DFT results

PtAl2 [Fm-3m], La migration by the vacancy mechanism, on Al's site, paired with a vacancy of Al by r2SCAN => Bader charge on La at the saddle point 1.62 e, La magnetic moment at the saddle point 0 μB, relaxation volume ΔV$_{rel}$ at the transition state 2.5 Å³, nearest lanthanum-platinum distance at the transition state 2.86 Å, nearest lanthanum-aluminum distance at the transition state 3.34 Å